AlN(10-10), with one OH on each top Al and one H on each top N, band of the bend of OH bonded to Al and Mo (mixed with the bend of NH bonded to three Al; one mode per cell) at the reacting site after the step O-H* + MoO2Cl2 → O-MoO2Cl* + HCl, 0.9 nm² cell; r²SCAN+rVV10 (remark: not checked against measurements; the product may have lower forms); per-cell infrared absorption intensity for light polarized normal to the surface: 8.3 km/mol
amorphous mixed oxide of indium, gallium and zinc in the atomic proportions 2:1:3, O atom (bonded to 1 In and 3 Zn at 1.93 to 2.23 Å), no defects, quench #6; r2SCAN (remark: such values missed their lab check; a learned potential made the glass); C_Q (e²qQ/h) of ¹⁷O: -2.81 MHz; quadrupolar asymmetry parameter ηQ: 0.80
the reaction MoO2(acac)2* → MoO2(CH3C(O)CHC(CH2)O)(acac)* + H* on Mo(321) precovered with 5.4 CH3 per nm², 1.67 nm² cell, acac: acetylacetonate; rev-vdW-DF2 (remark: this method missed its lab check on clean surfaces' barriers; a stray imaginary mode, so a lower structure may lie near; the layer rearranges into a higher form than its reference, and a lower one may exist; the search may have missed a lower arrangement of the layer); saddle-point energy with respect to the gaseous reactant: -4.19 eV
ZnSe, silver incorporated on the zinc sublattice, charge -1, atom: Zn with 4 Se at 2.40 to 2.47 Å, 4.0 Å from the defect; HSE06 ΔSCF on r²SCAN geometries (remark: such values missed their lab check, which had only other elements); Zn 2p core-level binding energy shift from the defect-free crystal: -0.42 eV
an extra Ni atom in amorphous Si4O5N2, charge +2, Fermi level at mid-gap, mean over cells' lowest sites; HSE06 on r²SCAN geometries (remark: not checked against measurements; a learned potential made the glass); solution energy relative to an isolated Ni atom: -0.73 eV
A-type La2O3, carbon incorporated on the lanthanum sublattice, total spin moment of 3 μB in the +4 charge state and 2 μB in the +3 charge state, with a metastable structure in the +3 charge state; HISS (remark: it has rearranged away from the named sites; the same atoms are lower as another defect; the spin is unsure; the host also self-traps holes; such barriers missed their lab check, and real ones can be far lower); classical h⁺ capture barrier (CCD curve crossing, q_initial = +3): 0.02 eV; nonradiative hole capture barrier in the Marcus approximation, charge state +3 before capture: 0.02 eV
cleavage of SiH2I2* into SiHI2* + H* on a CoSi2(111) slab terminated by Si and pre-covered by 0.7 iPr-dad per nm², 1.49 nm² cell, iPr-dad: 1,4-diisopropyl-1,4-diazabutadiene; rev-vdW-DF2 (remark: the saddle is mainly another motion than the bond's breaking); d(Si–H) at the transition state for the bond being cleaved: 1.54 Å; absolute value of the transition-state imaginary frequency, frozen slab: 25 1/cm; Q_ads^TS (Bader, net): -0.10 e; E_ZPE(TS) − E_ZPE(IS): -0.05 eV
Ni on the Cu site at the CSL interface between Al-terminated θ-CuAl2(001) and O-terminated α-quartz SiO2(0001), solute coverage 1 atom per 1.08 nm², 3:5 coincidence cell, 15° rotation, SiO2 strained 3.5% and -0.4%; r2SCAN (remark: not checked against measurements; an idealized interface, with no sites tried inside the SiO2; the partner has distorted; the conductor would break within itself first; the fracture surfaces are metastable; the bare oxygen-rich face may have a lower form); E_seg^FS, substitutional solute from bulk CuAl2 to the CuAl2 fracture surface (negative = bound): -0.12 eV
otherwise H-terminated Si(111), band of the Si-H stretch of SiH bonded to three Si (one mode per cell) at the reacting site after the step SiH2Cl2(g) → SiH2Cl* + Cl* (at two neighbouring top atoms (bare Si and bare Si)), 1.2 nm² surface cell; r²SCAN+rVV10 (remark: not checked against measurements; the product may have lower forms); per-cell infrared absorption intensity for light polarized normal to the surface: 5.9 km/mol
the reaction CH3OH* → CH3* + OH* on Ir(111) precovered with 2.9 CH2CHCH2 per nm², 1.03 nm² cell; r²SCAN+rVV10//rev-vdW-DF2 (remark: not checked against measurements); reaction energy at infinite separation of the adsorbed species: -0.37 eV
O vacancy in amorphous In2O3 (in cells of 150 atoms), averaged over 9 sites with 3 In neighbours around the O site, EF at the CBM, relative to ½O2; HSE06 (remark: a learned potential made the glass; not checked against measurements; some of its traps are shallow in r2SCAN, and may ionise in a larger cell); E_f (q = 0): 2.96 eV
the aqueous conversion of [Cd(C2H4NO2)(OH)(H2O)4] (octahedral, singlet, ligand bound by 1 amine N) to [Cd(C2H4NO2)(OH)(H2O)2] (trigonal bipyramidal, singlet, ligand bound by 1 amine N and 1 carboxyl O), balanced by liquid water; ligand, in any protonation state: glycinate; ωB97M-V/SMD//B3LYP-D4 with no outer waters (remark: not checked against measurements); standard Gibbs free energy change at 25 °C: -27.5 kJ mol⁻¹
the reaction PH2* → PH* + H* on Cu(111); optB88-vdW//rev-vdW-DF2 (remark: not checked against measurements); reaction energy at infinite separation of the adsorbed species: -0.01 eV
cassiterite (SnO2), zinc incorporated on the tin sublattice, charge +1, spin 3/2, about Cs symmetry, nucleus: Sn with 6 O at 2.03 to 2.07 Å, 4.71 Å from the atom with the most spin, mean of 2 alike; r²SCAN on HSE06 geometries (remark: a lower, rearranged state exists); integrated spin magnetization in the atom's Voronoi volume: -0.001 electrons
gaseous Co(Me-amd)2, Me-amd: N,N'-dimethylacetamidinate; ωB97M-V//ωB97X-D3(BJ); multiplicity of the electronic ground state: 4
single layer of MoS2, modified by S→Cl substitution at 8.6 per nm², recoil ejection of MoCl from the surface, one trajectory at a recoil energy of 12.84 eV, collective outward-normal kick to MoCl including bridging ligands, 3 Mo-S, 2 Mo-Cl and 2 Cl-Mo surface bonds, Mo 1.97 Å below the highest atom, 1.40 nm² cell, 0 K; r²SCAN molecular dynamics; rise in potential energy 13.7 fs into the simulation: 3.13 eV; rise in potential energy 27.91 fs into the simulation: 5.59 eV; rise in potential energy 47.71 fs into the simulation: 6.82 eV; rise in potential energy 68.32 fs into the simulation: 7.35 eV; rise in potential energy 92.84 fs into the simulation: 7.56 eV; rise in potential energy 117.77 fs into the simulation: 7.71 eV
CNH* → CN* + H* on Al/Ru-terminated RuAl(110); harmonic transition-state theory on RPBE//rev-vdW-DF2; log10 k_fwd (s⁻¹) at 200 °C: 7.9; log10 k_fwd (s⁻¹) at 300 °C: 8.7; log10 k_fwd (s⁻¹) at 400 °C: 9.3; log10(k_rev/s⁻¹) at 300 °C, per site at unit coverages: 8.1
the reaction Pt(cod)* + O* → Pt(cyclo[CH2CH2CHCHCH2CHCHCH])* + OH* on Pt(111), cod: 1,5-cyclooctadiene; rev-vdW-DF2 (remark: this method missed its lab check); E_act vs. separately adsorbed reactants: 1.30 eV
single Co adatom on the Al(111) surface whose outermost layer is one-quarter Pd; r²SCAN+rVV10 (remark: the adatom is metastable, as it's lower once it enters or rearranges the surface; functionals disagree on its spin; the added element's arrangement is assumed); energy change on swapping places with a surface atom: -0.703 eV
gaseous Si(OMe)3(acac), name: (acetylacetonato)trimethoxysilane; G0W0@ωB97X-D3(BJ)//ωB97X-D3(BJ); binding energy of occupied level 13 counted down from the HOMO, degenerate levels counted once: 14.9 eV; binding energy of occupied level 14 counted down from the HOMO, degenerate levels counted once: 15.5 eV; binding energy of occupied level 15 counted down from the HOMO, degenerate levels counted once: 15.8 eV; binding energy of occupied level 16 counted down from the HOMO, degenerate levels counted once: 16.3 eV; binding energy of occupied level 17 counted down from the HOMO, degenerate levels counted once: 16.8 eV; binding energy of occupied level 18 counted down from the HOMO, degenerate levels counted once: 17.0 eV
Al_ads on free-standing monolayer puckered SnSe; HSE06 (remark: such sites, shapes and spins missed their lab check); μ_spin, net, at charge +2: 1 Bohr magnetons; distance from Al to the nearest Se atom, charge state q = +2: 2.43 Å; h_Al above the outer atomic plane (q = +2): 0.99 Å; Bader charge on Al (q = +2): 1.44 e; μ_spin, net, at charge +1: 0.0 Bohr magnetons; distance from Al to the nearest Se atom, charge state q = +1: 2.72 Å
zinc-blende GaP (space group F-43m), Ag on Ga's site, net spin 1 μB at charge -1 and 0 μB at charge -2; HSE06 (remark: such barriers missed their lab check, and real ones can be far lower); nonradiative hole capture barrier in the Marcus approximation, charge state -2 before capture: 0.91 eV
bare monoclinic HfO2(001), N atom (in C3H10NSi; bonded to H and Si, and to 2 Hf of the surface) of reacted SiMe3(NHSiMe3) (split into C3H10NSi (on Hf) and C3H9Si (on O)), coverage 0.95 per nm²; r²SCAN ΔSCF on r²SCAN+rVV10 geometries (remark: its lab check passed, but had no case like this; the surface is metastable, as it has a lower form; other products may be lower); EB(N 1s) (adsorbate-free surface E_vac = 0, calibrated to one experimental line): 402.73 eV
4H-SiC, iridium incorporated on the silicon sublattice, 4H polytype, charge -1, spin 1, on the hexagonal site of Si, about Cs symmetry, nucleus: Ir with 4 C at 2.01 to 2.08 Å, part of the defect and with the most spin; HSE06 (remark: the ground state is unsure); integrated spin magnetization in the atom's Voronoi volume: 0.838 electrons; Ns↑ − Ns↓ in the atom's PAW sphere: 0.041 electrons; integrated p spin density inside the atomic PAW sphere: 0.041 electrons; Nd↑ − Nd↓ in the atom's PAW sphere: 0.595 electrons
ordered Hf0.5Zr0.5O2 (space group Pc, monoclinic), defect pair of the hydrogen interstitial and carbon incorporated on the oxygen sublattice, O site, 2 Hf + 1 Zr neighbours at a mean 2.11 Å, net moment 1 μB at charge 0 and 0 μB at charge -1, metastable form at charge -1; HSE06 + one-dimensional multiphonon theory (remark: one charge is never the lowest (negative U); the host also self-traps holes; from an extrapolated curve; other routes probably dominate; depends on where the coupling is taken; such values missed their lab check badly, and real capture can be far faster); hole-capture cross section of the -1 charge state at 300 K, direct multiphonon process: 1.8e-19 cm²; hole-capture cross section of the -1 charge state at 150 K, direct multiphonon process: 3.8e-20 cm²; hole-capture cross section of the -1 charge state at 450 K, direct multiphonon process: 1.4e-18 cm²; direct multiphonon rate coefficient for hole capture at T = 300 K into the defect with initial charge q = -1: 1.3e-12 cm³/s; local Arrhenius activation energy of the cross-section for capturing a hole at charge -1, near 300 K: 0.10 eV
B/Y co-substituted AlN in the layered hexagonal phase, kept flat, with cation-site fractions of 4.17% and 4.17%, respectively, fully relaxed, single Al44B2Y2N48 SQS; LDA (remark: not checked against measurements); a lattice parameter: 3.269 Å; cell length c: 4.201 Å
pristine Ge(100) in the p(2×2) asymmetric-dimer structure, band of the antisymmetric C-H stretch of CH3 bonded to N (the higher in wavenumber of 2 such; 11 modes per cell) at the reacting site after the step Hf(NMe2)4 → Hf(NMe2)3* + NMe2*, 1.3 nm² surface cell; r²SCAN+rVV10 (remark: the product may have lower forms); harmonic wavenumber of the lowest mode in the band: 3019 1/cm; highest harmonic normal-mode frequency within the band: 3110 1/cm; harmonic infrared absorption frequency for surface-normal polarisation: 3041 1/cm; harmonic frequency for in-plane polarization: 3055 1/cm
solid Y(C14H26NO2)3 (C14H26NO2 has SMILES COCCN=C(C=C([O-])C(C)(C)C)C(C)(C)C), molecular solid, space group: P21/c, formula units per primitive cell: 4, packing: hypothetical, from the Er analog; r²SCAN+rVV10//rev-vdW-DF2 (remark: the same calculation in rev-vdW-DF2 missed its lab check on differences between like compounds); electronic sublimation energy (no vibrational corrections): 194.1 kJ mol⁻¹; subl. enthalpy (298 K, ΔE_static − 2RT approximation): 189.1 kJ mol⁻¹
an O vacancy with added H near the interface of Si4O5N2 on Si(001), 0.6 Å into the amorphous Si4O5N2 from interface 1; HSE06 (remark: one site in one model; not checked against measurements); H binding energy (positive if bound) relative to interstitial H 4.3 Å into amorphous Si4O5N2, Fermi level at the VBM of Si: 1.77 eV; H dissociation energy to an interstitial site 4.3 Å into a-Si4O5N2, EF at the silicon midgap (positive if bound): 1.97 eV; binding energy of H referenced to interstitial H (4.3 Å into the amorphous Si4O5N2), Fermi energy at the CBM of Si, positive = bound: 2.13 eV
diffusion of the pair of substitutional Sb and a vacancy on Si sites along the (103)[010] symmetric tilt grain boundary in C11b MoSi2; r2SCAN (remark: not checked against measurements); E_seg relative to the same defect in bulk MoSi2 (negative = bound): -1.36 eV
(V_S + H) near the interface of monolayer MoS2 with an overlying amorphous HfO2 film, distance to interface 1 = 1.5 Å, in 1L-MoS2; r²SCAN+rVV10 (remark: one site in one model; the passivant doesn't stay bonded at the defect; its depth differs with its charge; this method missed its lab check); O-H bond distance, charge state +1: 0.971 Å; harmonic O-H bond-stretching frequency, q = +1: 3568 1/cm; anharmonic ν(O-H), q = +1: 3315 1/cm; harmonic O-D stretch wavenumber at charge state +1: 2597 1/cm; anharmonic O-D stretch wavenumber at charge state +1: 2464 1/cm
GaSb (space group F-43m, cubic), recoiling Ga atom, primary knock-on atom with 4 bonds to Sb, initial kinetic energy 7.57 eV, directed along [-1 1 0.2], 43° from head-on with a bonded neighbor, aimed 0.6 Å wide of the Ga atom 4.3 Å ahead, one 144-atom simulation at 0 K; r²SCAN molecular dynamics; recoil atom displacement after 650.42 fs: 5.42 Å